Calculated properties

At the HSE06 ΔSCF on r2SCAN+rVV10 geometries level, a Si atom (in a molecule with no bond to the surface; bonded to 3 O and C) of intact adsorbed SiPh(OMe)3 on (101) face of alpha-cristobalite SiO2 with 2.4 O-bound trimethylsilyl groups and 2.4 OH groups per square nanometre (areal coverage of 0.61 per square nanometer) (remark: not checked against measurements; one of several forms of this termination) shows a Si 2p3/2 core-level shift referenced to Si with 3 O neighbours and one C neighbour in SiPh(OMe)3 vapour of -0.14 eV.

According to rev-vdW-DF2, H2O* on Mo(110) at an EtCp precoverage of 2.3 nm⁻² (A = 1.75 nm²) (remark: this method missed its lab check on clean surfaces; the clean surface's cell may differ in width) has a change in adsorption energy relative to the clean surface (positive = weaker binding) of 0.37 eV.

At the r²SCAN level, an O atom (bonded to 2 Ga and 1 Zn; 2.85 Å from the defect) at an O vacancy holding one H (charge -1; as H on metal; the missing O was bonded to 2 Ga and 1 Zn; nearest metals Zn at 1.7 Å, Ga at 1.7 Å, Ga at 2.1 Å, Zn at 3.4 Å and Ga at 3.5 Å) in a-GaZnO (Ga:Zn = 1:1) (remark: such values missed their lab check; a learned potential made the glass; metals trap two of the electrons) shows a ¹⁷O quadrupolar coupling constant C_Q of 5.28 MHz and a η_Q of 0.47.

According to ωB97X-D3(BJ), the silylation channel of the gas-phase VCl4 + SiHCl3 reaction leading to V(SiCl3)Cl3 + HCl (remark: spin-contaminated) has a S(TS) − S(separated reactants) at 298 K and 1 bar on the doublet spin surface of -151.2 J/(mol K) and a zero-point vibrational energy contribution to the enthalpy of activation from separated reactants along the doublet path of -8.7 kJ/mol.

According to r2SCAN + Landauer transport, a twin boundary on the (31-44) plane of hcp Ti (remark: this method missed its lab check; its magnetic state is unsure) has a resistance-area product of 2.51 fΩ m², a mean electron reflection probability of 61.0 % and a Landauer G/A of 0.2431 ×10¹⁵ S/m².

According to r²SCAN, zinc interstitial in amorphous Y2O3 (in charge state +2, mean value across supercells) (remark: a learned potential made the glass) has a Bader charge of Zn at the transition state of migration of 1.21 e, a N↑ − N↓ at the saddle point of migration of 0.0 Bohr magnetons, a nearest-neighbor distance of Zn at the transition state of migration of 1.86 Å and a strain energy of the glass at the transition state of migration of 3.04 eV.

According to rev-vdW-DF2, CH3 adsorbed on Ru(10-15) precovered with 0.6 cymene per nm² (1.69 nm² cell, cymene: p-cymene) (remark: this method missed its lab check on clean surfaces; the search may have missed a lower arrangement of the layer) has an adsorbate binding energy (negative = attractive) of -2.60 eV.

According to rev-vdW-DF2, an ordered monolayer of the thiol C7H8S (R-SH → RS* + ½ H2, R = benzyl) on Pt(111) (clean surface) (4.28 molecules/nm², 2 per cell) has a mean number of adsorbate–substrate bonds of 2.5 per molecule and a mean molecule–substrate sulfur–platinum bond distance of 2.41 Å.

According to PBEsol + non-self-consistent spin-orbit coupling on rescaled r2SCAN geometries, a free-standing (110) slab, 4.94 nm thick, of wolfram in Im-3m (22-layer slab) has a g(E_F), electronic density of states per atom at the Fermi level of 0.477 states/(eV atom).

At the transition-state theory with Eckart tunneling on PW6B95-D3(BJ)//ωB97X-D3(BJ) level, the gas-phase exchange Ru(CH2CHCH2)2(cod) + Si2H6 = RuH(CH2CHCH2)(cod) + CH2CHCH2SiH2SiH3 (cod: 1,5-cyclooctadiene) (remark: not checked against measurements) shows a log10(k_∞/cm³ molecule⁻¹ s⁻¹) at 100 °C of -29.1, a log10(k_∞/cm³ molecule⁻¹ s⁻¹) at 200 °C of -26.0, a log10(k_∞/cm³ molecule⁻¹ s⁻¹) at 300 °C of -24.0 and a log10(k_∞/cm³ molecule⁻¹ s⁻¹) at 400 °C of -22.6.

At the optB86b-vdW on r2SCAN geometries level, Rh diffusion by exchange with a vacancy in intermetallic RuTi in Pm-3m (initial configuration Rh on Ti site plus V(Ti), ground-state pair has Rh shifted to the Ru site) (remark: the same calculation in r2SCAN missed its lab check; an upper bound) shows an activation energy for diffusion with a frozen-in vacancy concentration of 2.59 eV.

At the binary-encounter-Bethe (BEB) theory on Hartree-Fock orbitals with an ωB97M-V threshold level, gaseous In(OAc)2 (name: bis(acetato)indium) (remark: this method missed its lab check) shows a peak electron-impact total ionization cross section (TICS) of 16.9 Å².

At the PBEsol at r2SCAN's lattice level, N_O–Al_Hf in ordered Hf0.5Zr0.5O2 in Pc (polar orthorhombic phase, Hf and Zr in alternate (001) planes, charge +3, at a 3-fold site of O, C1 symmetry, local vibrational mode: the highest of 2) (remark: its lab check passed, but had no case like this) shows a harmonic wavenumber ν̃ of 1148 1/cm.

According to r2SCAN+rVV10 on rev-vdW-DF2 geometries, an ordered monolayer of the thiol C11H24OS (R-SH → RS* + ½ H2, R = 11-hydroxyundecyl) on Ir(111) (clean surface) (5.24 molecules/nm², 1 per cell) (remark: this kind of calculation missed its lab check; such changes were mostly too negative) has a coating-induced work function change of -2.11 eV.

At the HISS level, O at a regular Si–Si bond near the interface of SiO2 on relaxed (unstrained) Si0.25Ge0.75(001) (at a depth of 0.7 Å in the Si0.25Ge0.75 from interface 2) (remark: one site in one model; not checked against measurements) shows an oxygen binding energy (positive when bound, relative to the free atom) for a charge-conserving reaction at q = 0 of 7.00 eV, a binding energy of O in the p-type limit (E_F at the Si0.25Ge0.75 VBM, free-atom reference, positive if bound) of 7.00 eV, an O binding energy E_b (free-atom reference, positive if bound, E_F at Si0.25Ge0.75 midgap) of 7.00 eV and an E_bind(O) (isolated-atom reference, exothermic positive, E_F = E_CBM of Si0.25Ge0.75) of 7.00 eV.

According to HSE, a Ni_Hf center in hafnon (hafnium(IV) silicate) (charge 0, spin 1, about C1 symmetry, nucleus: O with 1 Si at 1.61 Å, 1 Ni at 2.05 Å and 1 Hf at 2.21 Å, 2.05 Å from the atom with the most spin) has a Fermi contact hyperfine coupling a_iso of ¹⁷O of -24.3 MHz, a ¹⁷O anisotropic HFCC A_aniso (A∥ = A_iso + 2A_aniso) of -3.57 MHz, a ¹⁷O quadrupole coupling constant of 3.31 MHz, a quadrupolar asymmetry parameter η_Q of 0.67, a spin density integrated over the atom's Voronoi cell of 0.032 electrons and an atomic s spin population ρ_s (PAW sphere) of 0.006 electrons.

At the HSE06 on r2SCAN geometries level, an O atom (bonded to 1 In and 2 Ga; 2.45 Å from the defect) at interstitial H (charge +1; as a hydroxyl; nearest metals Zn at 2.3 Å, Zn at 2.4 Å, Ga at 2.4 Å, Ga at 2.5 Å and In at 3.0 Å) in amorphous In-Ga-Zn oxide (In:Ga:Zn = 2:3:1) (remark: such values missed their lab check; a learned potential made the glass) shows a ¹⁷O quadrupolar coupling constant C_Q of 4.37 MHz.

At the rev-vdW-DF2 level, solid Pt(C8H11O2)2 (C8H11O2 has SMILES CC(=O)C1=C([O-])CCCC1) (molecular crystal, space group Pbca, 4 formula units per primitive cell, hypothetical packing copied from the Pd analogue) shows a mass per unit volume of 2.138 g/cm³, a shortest cell axis length of 6.664 Å, a length of the second-longest crystallographic axis of 13.830 Å and a greatest of the three unit-cell edge lengths of 15.956 Å.

According to GGA-PBEsol, atomic Bi on single-layer graphene (isolated adatom) (remark: the same calculation in r2SCAN+rVV10 missed its lab check on metal adatoms) has an E_b of the adatom relative to the free atom (negative = bound) of -0.041 eV.

At the HISS level, an O vacancy with added F near the interface of amorphous La2O3 on amorphous SiO2 (2.4 Å into the amorphous La2O3 from interface 1) (remark: one site in one model; shallow levels aren't counted; includes a wider rearrangement of the stack) shows a stable charge state q at E_F = E_V (amorphous La2O3) of 1 e and a q(E_F = E_CBM), a-La2O3 of -1 e.

According to r²SCAN, an O atom (bonded to 1 In and 3 Zn; 3.91 Å from the defect) at an O vacancy holding two H (charge +2; as one H on metal and a hydroxyl; the missing O was bonded to 4 Zn; nearest metals Zn at 1.9 Å, Zn at 1.9 Å, Zn at 2.1 Å, Zn at 3.2 Å and Zn at 3.4 Å) in a-InZnO (In:Zn = 1:3) (remark: not checked against measurements; a learned potential made the glass; without the cell's charged background, about 0.2 eV higher per unit of positive charge; with the core hole its sign may differ) has an initial-state O 1s core-level binding energy shift relative to the O average in the defect-free film of -0.36 eV and an O 1s binding energy shift without final-state effects, relative to the same atom in the absence of the defect of -0.43 eV.

According to r²SCAN, an O atom (bonded to 1 In and 3 Zn; 2.87 Å from the defect) at an O vacancy holding one H (charge +1; as H on metal; the missing O was bonded to 2 In and 1 Zn; nearest metals Zn at 2.0 Å, In at 2.1 Å, In at 2.5 Å, Zn at 2.8 Å and Zn at 3.2 Å) in a-InZnO (In:Zn = 1:5) (remark: not checked against measurements; a learned potential made the glass; without the cell's charged background, about 0.2 eV higher per unit of positive charge; with the core hole its sign may differ) has an initial-state O 1s core-level binding energy shift relative to the O average in the defect-free film of 0.30 eV and an O 1s binding energy shift without final-state effects, relative to the same atom in the absence of the defect of 0.07 eV.

According to HSE, Ga on Si's site near the interface of SiO2 on the polar faces of Al0.25Ga0.75N (2.0 Å into the amorphous SiO2 from interface 2, the N face, (000-1), of Al0.25Ga0.75N against SiO2, at a site bonded to 1 N + 3 O) (remark: one site in one model; shallow levels aren't counted) has a preferred charge state in the p-type limit (Fermi level at the Al0.25Ga0.75N VBM) of 0.00 e and a stable charge q at the Al0.25Ga0.75N conduction-band edge Fermi level position of -1 e.

According to PBEsol on r2SCAN+rVV10 geometries, a free-standing ZrO2 slab (parent phase: monoclinic P21/c, orientation: (-111), cation layers: 6) (bare, doped with 2 N for O and 1 O vacancy per 44 Å² cell, dopants in the second cation layer) (remark: the same calculation in r2SCAN+rVV10 missed its lab check; includes a move of the O vacancy to the surface) has a segregation energy relative to the middle of the film (negative if favorable) of -0.450 eV per N.